Q: What does r2SCAN+rVV10//rev-vdW-DF2 give for the reaction Mo(PhMe)* + O* → Mo* + cyclo[C(CH3)(O)CHCHCHCHCH]* on Mo(110) (remark: this method puts whole depositions too far uphill)?
A: The energy of reaction with all species adsorbed separately is 1.86 eV.

Q: What does PBEsol give for HfO2:Ni (Pca2₁, 9.38% cation-site substitution, 4.69% of O sites vacant for charge balance) (0 GPa, Hf29Ni3O61 quasirandom supercell, single configuration, single domain, 1-axis on the long axis, 3-axis on the polarization vector as defined from cubic fluorite) (remark: not checked against measurements; the gap is narrow, which makes responses unsure)?
A: The piezoelectric constant e33 is -0.87 C m⁻², the piezoelectric constant e31 is -0.51 C m⁻², the piezoelectric constant e32 is -0.72 C m⁻², the piezoelectric constant e15 is 0.03 C m⁻² and the piezoelectric constant e24 is 0.91 C m⁻².

Task: estimate the PBEsol result for the polar Pca2₁ phase of ZrO2 with 6.25 cat.% C (stress-free, single Zr30C2O64 special quasirandom structure, collective polarization reversal through the Pbcm intermediate with oxygen crossing the cation planes) (remark: not checked against measurements).
Answer: transition-state energy for polarization switching, relative to the initial polar state 197.8 meV per formula unit, energy of the switched state relative to the initial state, with the dopant sites unchanged 0.1 meV per formula unit and spontaneous polarization P_s (half the switched charge along c) 71.0 μC/cm2

Task: estimate the r2SCAN-D4//ωB97X-D3(BJ) result for gaseous GeHF (name: fluorogermylene) (remark: not checked against measurements).
Answer: adiabatic ionization energy (AIE) 9.61 eV, electron affinity at the fixed neutral geometry 1.00 eV, AEA 1.11 eV and vertical electron detachment energy of the anion 1.18 eV

Q: What does rev-vdW-DF2//r2SCAN+rVV10 give for the reaction CBr4(g) → CBr3* + Br* (dissociative adsorption; CBr3 goes to the As atom and Br to the Ga atom) at two bonded surface atoms (bare Ga and bare As) on clean (111)A surface of GaAs with 2×2 reconstruction (surface supercell of 1.66 nm²) (remark: not checked against measurements)?
A: The adsorption energy of the reactant before it reacts (negative values mean binding) is -0.53 eV and the reaction energy ΔE, separated reactants → product, at the most favorable site found is -1.01 eV.

Task: estimate the DD-PBE0 result for a-In-Ga-Zn-O with an In:Ga:Zn atomic ratio of 4:1:1 (remark: a learned potential made the glass).
Answer: high-frequency dielectric constant 3.89

Task: estimate the r2SCAN-D4//ωB97X-D3(BJ) result for the gas-phase ion-pair formation e⁻ + Ru(allyl)I(CO)3 → Ru(allyl)I(CO)2⁻ + CO⁺ + e⁻ (remark: not checked against measurements).
Answer: minimum energy thermochemically required for the reaction at 0 K 13.22 eV

Q: What does PBE0-D3(BJ)//ωB97X-D3(BJ) give for the gas-phase dissociative ionization e⁻ + Ir(Me-amd)(C2H4)2 → Ir(Me-amd)(C2H4) + C2H4⁺ + 2 e⁻ (Me-amd: N,N'-dimethylacetamidinato) (remark: not checked against measurements)?
A: The minimum energy thermochemically required for the reaction at 0 K is 12.41 eV.

Task: estimate the PBEsol on HSE06 geometries result for a Si dangling bond (backed by three Si) with added F (charge 0; at the interface; nearest its centre are F at 0.8 Å, Si at 0.8 Å and Si at 2.7 Å) in a stack of SiO2-on-silicon system with (001) substrate orientation (remark: atoms' shifts narrowly missed their lab check; one small model of the interface).
Answer: mean initial-state O 1s core-electron binding energy shift (ΔCEBE) induced by the defect on 2 atoms lying 3.6 Å from its centre, the higher in value of 2 classes at that radius -0.01 eV, initial-state Si 2p BE shift due to the defect for the atom with the lower of 2 distinct values 3.7 Å from its center -0.10 eV, initial-state Si 2p BE shift due to the defect for the atom with the higher of 2 distinct values 3.7 Å from its center 0.04 eV, defect-induced initial-state O 1s core-level shift for one atom 3.8 Å from the defect center -0.04 eV, defect-induced initial-state Si 2p core-level shift for one atom 3.9 Å from the defect center -0.07 eV and defect-induced initial-state O 1s core-level shift for one atom 4.0 Å from the defect center -0.03 eV

Task: estimate the CCSD(T)//ωB97X-D3(BJ) result for electron-induced heterolytic cleavage of gas-phase GeBr into the Ge cation and the Br anion (remark: not checked against measurements).
Answer: minimum energy thermochemically required for the reaction at 0 K 7.95 eV

Q: What does r2SCAN ΔSCF on r2SCAN+rVV10 geometries give for an In atom (bonded to 3 C, and to 3 Ru of the surface) of intact adsorbed InMe3 on Ru(0001) with one hcp-bound O atom per four top-layer Ru atoms (2×2 periodicity) (surface coverage 0.99 nm⁻²) (remark: not checked against measurements; at best metastable, as a reacted form is lower)?
A: The core-level In 3d5/2 binding-energy shift (relative to In bonded to 3 C in gaseous InMe3, after adding the adsorbate-free surface's work function) is -2.25 eV, the initial-state part of the In 3d5/2 shift (relative to In bonded to 3 C in gaseous InMe3, after adding the adsorbate-free surface's work function) is 0.46 eV and the final-state (screening) part of the In 3d5/2 shift (relative to In bonded to 3 C in gaseous InMe3, after adding the adsorbate-free surface's work function) is -2.71 eV.

Task: estimate the r2SCAN ΔSCF result for a random atom in a-In-Zn-O (cation ratio In:Zn = 2:1) (in the absence of defects) (remark: not checked against measurements; a learned potential made the glass).
Answer: mean Zn 2p core-level binding-energy shift over 4 sites (relative to the Zn mean in the defect-free film) -0.35 eV, Zn 2p core-level binding energy shift relative to the Zn average in the defect-free film (minimum over 4 sites) -0.55 eV, highest of 4 site-resolved zinc 2p binding-energy shifts, with the zinc mean in the defect-free film taken as zero -0.09 eV and dispersion (1 s.d.) of zinc 2p core-level shifts among 4 sites 0.21 eV

Q: What does one-shot HSE06 on r2SCAN+rVV10 orbitals and geometries give for a free-standing (111) film of 3 cation layers cut from polar orthorhombic (Pca21) ZrO2 (polar axis c, with 4 × (O replaced by 2 F) on each face per 46 Å² cell) (remark: not checked against measurements; it may have no barrier to the lower form; only metastable; the k-mesh can miss a band edge)?
A: The electron affinity from the bulk CBM at the positive polar surface is 4.42 eV and the electron affinity from the bulk CBM at the negative polar surface is 4.93 eV.

Q: What does rev-vdW-DF2//r2SCAN+rVV10 give for Si2Cl6 adsorbed on the hydroxylated (0001) surface of α-Al2O3, with 15.3 bridging OH groups per nm² (non-dissociative adsorption, θ = 0.73 nm⁻²) (remark: not checked against measurements; partly dissociated, with a bond stretched by over 18%; a bond of the surface opens)?
A: The adsorption energy (negative if bound) is -0.87 eV.

Q: What does rev-vdW-DF2 on r2SCAN+rVV10 geometries give for one F atom on unsupported defective graphene (single C vacancy) (position: landing site)?
A: The total magnetic moment μ_tot (spin contribution) is 0.00 μB.

Q: What does ωB97M-V//ωB97X-D3(BJ) give for the gas-phase dissociative electron attachment e⁻ + NHEt → C2H5 + NH⁻ (parent molecule: ethylaminyl radical) (remark: not checked against measurements)?
A: The minimum energy thermochemically required for the reaction at 0 K is 3.06 eV.

Task: estimate the r2SCAN + T-matrix and Boltzmann transport result for Zn on the Si site in 4H-SiC (4H, Si(h) site, neutral charge state, 2 unpaired electrons, defect concentration 1×10²⁰ cm⁻³) (remark: this method missed its lab check; leaves out scattering by the defect's spin or reorientation; rough, as its electronic state depends on the k-points).
Answer: mean inverse phonon lifetime at 2 THz from the defect mass difference alone 0.14 ns⁻¹, mean inverse phonon lifetime at 3 THz from the defect mass difference alone 0.85 ns⁻¹, mean inverse phonon lifetime at 4 THz from the defect mass difference alone 3.6 ns⁻¹, mean inverse phonon lifetime at 6 THz from the defect mass difference alone 56 ns⁻¹, mean inverse phonon lifetime at 8 THz from the defect mass difference alone 130 ns⁻¹ and mean inverse phonon lifetime at 12 THz from the defect mass difference alone 53 ns⁻¹

Task: estimate the PBEsol result for the exchange of a solute Fe atom with a neighboring W vacancy in W [Im-3m] (hop length 2.74 Å, hop vector (0.5, 0.5, 0.5) in units of the lattice vectors a, b, c) (remark: not checked against measurements).
Answer: forward hop barrier 0.95 eV

Task: estimate the r2SCAN+rVV10//rev-vdW-DF2 result for PF/RuAl(100) (Al-terminated) (remark: the same calculation in rev-vdW-DF2 missed its lab check; some starts fell apart, so it may be short-lived).
Answer: formation energy taking HF(g), PH3(g) and H2(g) as reference states -0.95 eV

Q: What does PBEsol on rescaled r2SCAN geometries give for a freestanding 0.79-nm-diameter nanowire oriented along the [100] direction of Ta [Im-3m] (periodic cell containing 9 atoms) (remark: this method missed its lab check on elements' work functions)?
A: The work function Φ is 4.03 eV.

Task: estimate the r2SCAN+rVV10 result for Pt on Sn's site in α-SnO [P4/nmm].
Answer: nearest-neighbor Pt-O distance (charge state 0) 2.02 angstrom and Pt dopant offset from the lattice site at q = 0 0.90 angstrom

Task: estimate the rev-vdW-DF2//r2SCAN+rVV10 result for the reaction Zn* + F* + SiCl4(g) → ZnCl* + SiFCl3(g) at the added Zn atom (originally bonded to 5 F) on ZnF2(110) plus one ZnF2 unit (cell area 1.65 nm²) (remark: not checked against measurements).
Answer: energy of reaction for ligand uptake -0.91 eV

Task: estimate the r2SCAN-D4//ωB97X-D3(BJ) result for the gas-phase dissociative ionization e⁻ + GeOF2 → GeF2⁺ + O + 2 e⁻ (remark: not checked against measurements).
Answer: minimum energy thermochemically required for the reaction at 0 K 14.42 eV

Task: estimate the ωB97M-V//ωB97X-D3(BJ) result for the gas-phase dissociation GeCl3(OAc)⁺ → GeCl3 + OAc⁺ (rearranged) (remark: not checked against measurements).
Answer: ΔE_diss(0 K) 1.32 eV

Q: What does r2SCAN+rVV10 give for the band of the Si-Cl stretch of Cl bonded to Si (mixed with the motion of the slab's own bonds; one mode per cell) at the reacting site after the step SiMe3Cl → SiMe3* + Cl* on clean p(2×2)-reconstructed Si(100) surface with asymmetric dimers (simulation cell of 1.2 nm²) (remark: not checked against measurements; this method's intensities are noisy on Si and Ge, and weak ones by twofold or more; the product may have lower forms)?
A: The integrated IR absorption intensity per cell, polarised along the surface normal is 14 km/mol.

Q: What does HSE06 + Boltzmann transport with a constant mean free path give for BaPdSi3 [I4mm] (r2SCAN structure) (remark: not checked against measurements)?
A: The relative resistivity change in a transverse magnetic field (orbital effect, averaged over three axes, B times mean free path of 100 T nm) is 1.2 %, the relative resistivity change in a transverse magnetic field (orbital effect, averaged over three axes, B times mean free path of 1000 T nm) is 36 %, the longitudinal orbital MR (three-axis average, field × mean free path = 100 T nm) is 0.64 % and the longitudinal orbital MR (three-axis average, field × mean free path = 1000 T nm) is 15 %.

Task: estimate the r2SCAN result for Sn hopping between interstitial positions in MoSi2 [I4/mmm] (remark: not checked against measurements; a lower, disordered structure isn't counted).
Answer: in-plane migration barrier, (001) plane 2.43 eV and upper-bound activation energy for migration in three dimensions 3.68 eV

Task: estimate the optB88-vdW//rev-vdW-DF2 result for Ti(CH3CH(CH3)O)4 → Ti(CH3CH(CH3)O)3 + CH3CH(CH3)O (all species adsorbed, Al3Ti(110), Al termination) (remark: this method puts whole depositions too far uphill).
Answer: energy of reaction with all species adsorbed separately 0.25 eV

Task: estimate the DD-PBE0 on HSE06 geometries result for Cl on the N site in wurtzite AlN [P63mc] (charge +1, spin 1/2, about Cs symmetry, nucleus: Al with 4 N at 1.90 to 1.93 Å and 1 Al at 2.59 Å, 2.59 Å from the atom with the most spin, mean of 2 alike) (remark: the isotropic part lacks core polarization).
Answer: isotropic hyperfine parameter a for ²⁷Al 6.05 MHz and ²⁷Al anisotropic hyperfine constant b (A∥ = a + 2b) 9.22 MHz

Task: estimate the RPBE + defect scattering theory result for Pt on Al's site in PtAl [P213] (remark: not checked against measurements; only the initial slope, as a whole at.% may add far less; may not be converged with the cell's size; spin-orbit coupling would change it).
Answer: specific residual resistivity (dilute limit) 68.2 μΩ cm per at.%

Task: estimate the HSE06 ΔSCF on r2SCAN+rVV10 geometries result for a B atom (bonded to 3 Cl, and to N of the surface) of intact adsorbed BCl3 on amorphous Si3N4 with 4.3 NH2 and 4.3 NH per nm² (coverage 0.86 per nm²) (remark: its lab check passed, but had no case like this; one small patch, and a learned potential made the glass; the surface is metastable, as it has a lower form).
Answer: B 1s XPS peak position on a binding-energy scale zeroed at the adsorbate-free surface's vacuum level and calibrated with one measured line 196.23 eV

Task: estimate the transition-state theory on r2SCAN+rVV10 result for HfCl4 adsorbed on a full inhibitor layer of hexanethiol (bound by HexSH → C6H13S* + ½ H2; 6.1 per nm²) on bare Cu(111) (1.48 nm² cell, gas at 10 Pa) (remark: not checked against measurements; with estimated vibrations).
Answer: log10 of the equilibrium site occupancy (fraction of sites) by the intact molecule at 250 °C, neglecting reactions -10.6